Calculated properties

We ran optB88-vdW//r2SCAN+rVV10 on the reaction O-H* + MoO2Cl2 → O-MoOCl2(OH)* at a full inhibitor layer of trimethoxy(propyl)silane (bound by Si(nPr)(OMe)3 + H* → SiC5H13O2* + CH4O; 1.8 per nm²) on TiN(111) capped by 1 ML O in the next-layer N positions, with one in three O bearing H (1.62 nm² supercell) (remark: not checked against measurements; from a constrained structure, not a true saddle) and found that its transition-state energy (relative to the separated reactants) is -0.81 eV and its shift of the transition-state energy by the inhibitor (inhibited less uninhibited surface, each at its best site) is -0.27 eV.

We ran detailed balance with unit sticking on RPBE//rev-vdW-DF2 on BHBr2 adsorbed on the W(110) surface (remark: the same calculation in rev-vdW-DF2 missed its lab check on binding energies; some starts fell apart, so it may be short-lived) and found that its log10 of the desorption rate constant in s⁻¹ (200 °C) is -1.4, its log10 of the desorption rate constant in s⁻¹ (300 °C) is 1.8 and its log10 of the desorption rate constant in s⁻¹ (400 °C) is 4.0.

We ran ωB97M-V//ωB97X-D3(BJ) on gaseous AuMe2(PMe3)⁺ (cation of: dimethyl(trimethylphosphine)gold) and found that its ground-state spin multiplicity is 1.

We ran LAK on r2SCAN geometries on an O atom (bonded to 4 Zn; 3.74 Å from the defect) at an O vacancy holding two H (charge +2; as one H on metal and a hydroxyl; the missing O was bonded to 1 Ga and 3 Zn; nearest metals Ga at 1.7 Å, Zn at 2.0 Å, Zn at 2.1 Å, Zn at 2.4 Å and Ga at 3.3 Å) in amorphous In-Ga-Zn oxide (In:Ga:Zn = 1:3:6) (remark: such values missed their lab check; a learned potential made the glass; includes a lasting rearrangement of the glass; the sign means little, as η is near 1) and found that its quadrupole coupling C_Q of ¹⁷O is -2.35 MHz.

When La_C in zinc blende SiC (charge state +3, off-center La, free-carrier scattering neglected, defect concentration 1×10²⁰ cm⁻³) is calculated with r2SCAN + T-matrix and Boltzmann transport (remark: this method missed its lab check on dopants that give free carriers; may not be converged in the phonon mesh), the lattice thermal conductivity at 300 K (with only the defect's mass change) is 184 W/(m K).

When the reaction O-[C3H9Si]* + HfCl4 → O-HfCl3* + [C3H9Si]Cl at a full inhibitor layer of (dimethylamino)trimethylsilane (bound by SiMe3(NMe2) + H* → SiC3H9* + C2H7N; 2.8 per nm²) on amorphous SiO2 surface bearing 4.1 OH groups per nm² (1.45 nm² supercell) is calculated with optB88-vdW//r2SCAN+rVV10 (remark: not checked against measurements; one patch of a glass that a learned potential made; the slab has a lower form), the transition-state energy (relative to the separated reactants) is 0.80 eV, the activation barrier (from the adsorbed state) is 1.46 eV, the reaction energy (from the separated reactants to the adsorbed products) is -0.92 eV and the reaction energy (from the separated reactants to the separated products) is 0.00 eV.

When Si on As's site next to Si on Ga's site in zinc-blende GaAs [F-43m] (charge 0, C3v symmetry, local vibrational mode: the 2nd highest of 4, 2-fold degenerate) is calculated with HSE06 at r2SCAN's lattice, the harmonic wavenumber (64-site cell, one k-point) is 399 cm-1.

We ran HSE06 on r2SCAN geometries on the metal atom (of those within 4 Å) whose 1s level changes most at an O vacancy (charge +2) in amorphous In-Ga-Zn oxide (In:Ga:Zn = 4:1:1) (remark: such values missed their lab check, which had only other elements; a learned potential made the glass; most sites include a lasting rearrangement of the glass) and found that its size of the quadrupole coupling C_Q of ¹¹⁵In (mean over 13 sites where that is In) is 246 MHz, its size of the quadrupole coupling C_Q of ¹¹⁵In (lowest of 13 sites where that is In) is 99 MHz, its size of the quadrupole coupling C_Q of ¹¹⁵In (highest of 13 sites where that is In) is 413 MHz and its scatter (1σ) of the size of the quadrupole coupling C_Q of ¹¹⁵In (over 13 sites where that is In) is 90 MHz.

We ran transition-state theory on r2SCAN+rVV10 on MoO2Cl2 adsorbed on a full inhibitor layer of HCOOH (bound by HCOOH + NH2* → CHO2* + NH3; 4.3 per nm²), less one molecule per cell, on a-Si3N4 surface bearing 4.3 NH2 groups and 4.3 NH groups per nm² (1.16 nm² supercell, gas pressure 10 Pa) (remark: not checked against measurements; one patch of a glass that a learned potential made; the slab has a lower form; with estimated vibrations) and found that its log10 of the equilibrium fractional coverage by the intact molecule, ignoring reactions (400 °C) is -4.2.

We ran RPBE//PBE0-D3(BJ) on the gas-phase reaction Hdmap → CH3C(CH2)OH + HN(CH3)2 (Hdmap: 1-dimethylamino-2-propanol) (remark: not checked against measurements) and found that its reaction enthalpy at 298 K is 16.1 kJ/mol.

When Cu_i in Ge is calculated with HSE06 (remark: a lower state may be missing; this method missed its lab check), the highest stable charge is 1 e and the lowest stable charge is 0.00 e.

When the v_Al–B_Al center in AlN (charge 0, spin 3/2, about C1 symmetry, nucleus: Al with 4 N at 1.86 to 1.93 Å, 3.57 Å from the atom with the most spin) is calculated with r2SCAN on HSE06 geometries, the quadrupole coupling eQVzz/h of ²⁷Al is 4.13 MHz and the net spin on the atom (in its Voronoi cell) is -0.002 electrons.

When rock-salt MgO with 4 Be for Mg in 16 formula units (one quasi-random cell, (111) film clamped to the lattice of TiN, space group P1, pseudocubic axes a ≤ b ≤ c) is calculated with PBEsol (remark: the same calculation in r2SCAN+rVV10 missed its lab check; for one orientation of the dopants; r2SCAN+rVV10 missed a lab check of how strain shifts anatase's soft mode), the soft-mode frequency along a is 379 cm-1, the soft-mode frequency along b is 379 cm-1, the soft-mode frequency along c is 416 cm-1, the soft-mode share of the ionic permittivity along a is 0.11, the soft-mode share of the ionic permittivity along b is 0.06 and the soft-mode share of the ionic permittivity along c is 0.11.

We ran HSE06 on a vacancy of O next to a vacancy of Zr in monoclinic ZrO2 [P21/c] (charge -1, spin 1/2, on the O site with 3 Zr at a mean 2.09 Å, about C1 symmetry, nucleus: Zr with 7 O at 2.06 to 2.26 Å, 2.22 Å from the atom with the most spin) (remark: this charge is never the stable one; the isotropic part lacks core polarization) and found that its axial ⁹¹Zr hyperfine coupling b (A∥ = a + 2b) is 0.28 MHz.

When MoCl5 adsorbed on a full inhibitor layer of butylamine (bound by BuNH2 → C4H10N* + ½ H2; 5.9 per nm²) on clean Mo(110) (1.54 nm² supercell, gas pressure 10 Pa) is calculated with transition-state theory on rev-vdW-DF2//r2SCAN+rVV10 (remark: not checked against measurements; each molecule is taken to wait as the bound ion; it binds more strongly between the inhibitors; the adsorbed precursor is ionized, so this holds only at about one per cell; with estimated vibrations), the log10 of the equilibrium fractional coverage by the intact molecule, ignoring reactions (400 °C) is -3.9.

When an isolated slab with 6 metal-atom layers built from bulk ferroelectric Pca21 HfO2 in the (001) orientation (polar c axis, 1×2 cell, 2 OH⁻ on the P+ face and 2 H⁺ on the P− face, 2 Nd_Hf + 1 V_O per 52 Å² cell, Nd in the outermost cation layer of the P+ face) is calculated with r2SCAN on r2SCAN+rVV10 geometries (remark: not checked against measurements), the solution energy (taking up hexagonal Nd2O3 and giving off monoclinic HfO2) is -0.674 eV per Nd.

When Sb on B's site in h-BN [P63/mmc] is calculated with r2SCAN+rVV10 with HSE06 band edges (remark: a charge may not be stable), the highest stable charge is 2 e.

When the decomposition step of surface-bound cyclic C(CH2)CHCHCHCH to cyclic C(CH)CHCHCHCH plus adsorbed H on Rh(211) is calculated with optB88-vdW//rev-vdW-DF2 (remark: the same calculation in rev-vdW-DF2 missed its lab check), the activation barrier from the adsorbed reactant is 0.87 eV and the energy of the transition state relative to the gas-phase reactant is -2.71 eV.

We ran r2SCAN on an In atom (bonded to 6 O; 3.89 Å from the defect) at an O vacancy holding two H (charge +2; as one H on metal and a hydroxyl; the missing O was bonded to 3 In and 1 Zn; nearest metals In at 1.9 Å, In at 2.3 Å, Zn at 2.6 Å, In at 2.8 Å and In at 3.4 Å) in amorphous mixed oxide of indium, gallium and zinc in the atomic proportions 10:1:1 (remark: not checked against measurements; a learned potential made the glass; without the cell's charged background, about 0.2 eV higher per unit of positive charge; with the core hole its sign may differ) and found that its initial-state In 1s binding-energy shift (relative to its element's mean in the defect-free film) is -0.06 eV and its initial-state In 1s binding-energy shift (relative to the same atom without the defect) is 0.09 eV.

We ran ωB97M-V/SMD//B3LYP-D4 on the aqueous cleavage of the Si-O bond of SiF3-OSi(OH)3 (a cluster model of SiO2) by water (helped by H2SO4) (3 further explicit waters, etchant at 1 mol/L, its parts already together, associative path) (remark: this method missed its lab check) and found that its Gibbs energy of the reactant complex relative to the separated reactants (25 °C) is 14.4 kJ/mol, its Gibbs energy of the first intermediate relative to the separated reactants (adduct, 25 °C) is 24.3 kJ/mol, its Gibbs energy of the second transition state relative to the separated reactants (2 H transfers, 25 °C) is 46.3 kJ/mol, its Gibbs energy of the second intermediate relative to the separated reactants (adduct, 25 °C) is 32.3 kJ/mol, its Gibbs energy of the third transition state relative to the separated reactants (H transfer, 25 °C) is 42.7 kJ/mol and its Gibbs energy of the third intermediate relative to the separated reactants (adduct, 25 °C) is 36.2 kJ/mol.

We ran optB88-vdW//rev-vdW-DF2 on RuO3(ads) on RuAl(100) with Al termination (remark: the same calculation in rev-vdW-DF2 missed its lab check) and found that its adsorption energy (negative if bound) is -6.79 eV and its formation energy (against Ru(s), H2O(g) and H2(g)) is -1.03 eV.

When the gas-phase dissociative electron attachment e⁻ + Ti(NEtMe)3 → Ti(NEtMe)2 + NEtMe⁻ is calculated with r2SCAN-D4//ωB97X-D3(BJ) (remark: not checked against measurements), the thermochemical threshold energy at 0 K is 2.82 eV.

When an In atom (bonded to 6 O at 2.09 to 2.34 Å) in InGaZnO4 quenched into the amorphous state at 270 K ps⁻¹ (pristine, quenched model 6) is calculated with LAK on r2SCAN geometries (remark: such values missed their lab check, which had only other elements; a learned potential made the glass), the quadrupole coupling C_Q of ¹¹⁵In is 260 MHz.

We ran r2SCAN+rVV10 on a substrate-free Hf0.5Zr0.5O2 film 2 cation layers thick, cut parallel to the (010) plane of the non-polar Pbcn crystal (orientation given in the axes of a 4.9 × 5.7 × 5.2 Å cell, Hf planes alternating with Zr planes, both faces clean) (remark: not checked against measurements; it may have no barrier to the lower form; only metastable) and found that its effective coordination number in cation layer 1 (counted from the face with the higher vacuum level) is 4.9 and its effective coordination number in cation layer 2 (counted from the face with the higher vacuum level) is 4.9.

We ran ωB97M-V/SMD//B3LYP-D4 with no outer waters on aqueous [MoO2(OH)2(H2O)] (distorted trigonal bipyramidal, singlet) and found that its lowest Wiberg bond order from Mo to oxo is 1.68, its highest Wiberg bond order from Mo to oxo is 1.75, its Wiberg bond order from Mo to hydroxide is 0.80 and its Wiberg bond order from Mo to water is 0.14.

When a two-atom system of uncharged Cs and Hf in free space (state: lowest found, ratio: interaction energy / unscreened nuclear repulsion energy) is calculated with scalar-relativistic r2SCAN (remark: not checked against measurements; lacks spin-orbit coupling, which matters here), the screening function (1.2 Å apart) is 0.00290, the screening function (1.3 Å apart) is 0.00215, the screening function (1.4 Å apart) is 0.00159, the screening function (1.5 Å apart) is 0.00118, the screening function (1.6 Å apart) is 0.000873 and the screening function (1.8 Å apart) is 0.000465.

When Mg-for-Al substitution at the (21-30) 180° domain wall of wurtzite-structure AlN (charge state -1, one defect per 81 Å² of an IDB* kinked every 2½ cells, wall step displacing the kinks, -2% biaxial strain perpendicular to the polarization) is calculated with PBEsol on r2SCAN+rVV10 geometries (remark: not checked against measurements; a deeper place may be missing; uncorrected for its images' field, which can attract the wall), the binding energy to the wall (positive if they attract) is 0.043 eV.

When Mg_Si in Si (charge 0, spin 1, about C3v symmetry, nucleus: Si with 4 Si at 2.34 to 2.36 Å, 3.69 Å from the atom with the most spin, mean of 3 alike) is calculated with PBEsol on HSE06 geometries, the net spin on the atom (in its Voronoi cell) is 0.024 electrons.

When the gas-phase dissociative electron attachment e⁻ + GeF4(NMe3) → GeF3(NMe3) + F⁻ is calculated with PBE0-D3(BJ)//ωB97X-D3(BJ) (remark: not checked against measurements), the thermochemical threshold energy at 0 K is 1.84 eV.

We ran r2SCAN-D4//ωB97X-D3(BJ) on the reaction SiCl2(OH)(g) → SiCl2(g) + OH(g) (remark: not checked against measurements) and found that its bond dissociation energy at 0 K is 3.74 eV.

When the gas-phase ion-pair formation e⁻ + ZrF3(NMe2) → ZrF3⁺ + NMe2⁻ + e⁻ is calculated with B2GP-PLYP-D3(BJ)//ωB97X-D3(BJ) (remark: not checked against measurements), the thermochemical threshold energy at 0 K is 11.44 eV.

When the reaction Mo(NMe2)4 → Mo(NMe2)3* + NMe2* (Mo(NMe2)4 = tetrakis(dimethylamido)molybdenum) on bare Pt(111) (1.07 nm² cell) is calculated with optB88-vdW//r2SCAN+rVV10 (remark: not checked against measurements; its electronic state is in doubt; other bonds change too), the reaction energy (from the separated reactants to the adsorbed products, with the surface annealed) is -3.45 eV.